rhombohedral LaAlO3 (R-3c), +3% biaxial strain in the (0001) plane, other dimensions held by DFT-LDA (remark: without LO-TO splitting) → highest phonon wavenumber at q = 0 (without LO–TO splitting) 703 cm^-1
PbSe (F-43m) by DFT (PBEsol) (remark: without LO-TO splitting) → highest phonon wavenumber at q = 0 (without LO–TO splitting) 124 cm^-1; vs lab value: PbSe (NaCl type, Fm-3m): zone-centre TO phonon = 44 cm⁻¹ (77 K)